Task: estimate the DFT-r2SCAN result for Ta3CrB8 [P6/mmm].
Answer: Fermi-level density of states 0.22 per eV per atom